Calculated properties

Task: estimate the transition-state theory on r²SCAN+rVV10 (no better than guessing on published processes) result for the initial uptake of tetrakis(dimethylamido)hafnium after the inhibitor (dimethylamino)trimethylsilane (100 Pa; a full layer wherever it stays) on bare W(110) vs. a-HfO2 (6.7 OH/nm²) (precursor partial pressure 10 Pa) (remark: this method missed its lab check on sticking probabilities; first steps on ideal surfaces, not a film's selectivity; one patch of a glass that a learned potential made; the limits are for a further step that takes 1 s or no time; this approach missed its lab check on selectivity; uptake on HfO2 is rough; uptake on W(110) may be too high).
Answer: minimum log10 ratio of the uptake rate on W(110) to that on HfO2 at 150 °C -6.8, minimum log10 ratio of the uptake rate on W(110) to that on HfO2 at 250 °C -5.4, upper limit of log10(R_W(110)/R_HfO2) for uptake at 150 °C 6.1 and upper limit of log10(R_W(110)/R_HfO2) for uptake at 250 °C 5.2